According to harmonic transition-state theory on r2SCAN+rVV10//rev-vdW-DF2, NH₃* → NH₂* + H* on Ru(101̄5) at a p-cymene precoverage of 0.6 nm⁻² (1.69 nm² cell, cymene: p-cymene) (remark: the same calculation in rev-vdW-DF2 missed its lab check on clean surfaces' barriers; the barrier may be too high, as the path starts above the reactants' lowest state; the search may have missed a lower arrangement of the layer; any barrier to entering the layer is left out) has a log₁₀ of the reaction probability per gas-surface collision at 300 °C, without blocking by the layer of 0.0. At the harmonic transition-state theory on optB88-vdW//rev-vdW-DF2 level, the dissociation of adsorbed MoBr₄ into adsorbed MoBr₃ and Br on NH-precovered Mo(110) (10.7 NH per nm²) (periodic surface cell of 1.12 square nanometres) (remark: the same calculation in rev-vdW-DF2 missed its lab check on clean surfaces' barriers; may be too fast, as any rise to the separated fragments isn't counted) shows a log₁₀ of the reaction probability per gas-surface collision at 300 °C, without blocking by the layer of 0.0. At the harmonic transition-state theory on optB88-vdW//rev-vdW-DF2 level, the dissociation of adsorbed HCOOH into adsorbed CHOH and O on PF₃-precovered Ir(111) (2.9 PF₃ per nm²) (periodic surface cell of 1.03 square nanometres) (remark: the same calculation in rev-vdW-DF2 missed its lab check on clean surfaces' barriers; any barrier to entering the layer is left out) shows a log₁₀ of the reaction probability per gas-surface collision at 300 °C, without blocking by the layer of -6.5.